Simulation summary

1. α-quartz SiO2 (space group P3221), complex formed by substitutional phosphorus on the silicon site and substitutional carbon on the silicon site, charge +1, C1 symmetry, local vibrational mode: the 4th highest of 4, in a phonon gap: DFT (r2SCAN) (remark: its lab check passed, but had no case like this) harmonic frequency ω 1008 1/cm, harmonic LVM frequency with one ¹⁶O located 1.57 Å from the defect P replaced by ¹⁸O 980 1/cm
2. otherwise H-covered Si(001)-2×1, band of the Si-H stretch of SiH bonded to three Si (one mode per cell) at the reacting site after the step Si2H6(g) → Si2H5* + H* (at the two atoms of one dimer (bare Si and bare Si)), 2.4 nm² cell: rev-vdW-DF2 (remark: the product may have lower forms) harmonic frequency ω 2077 1/cm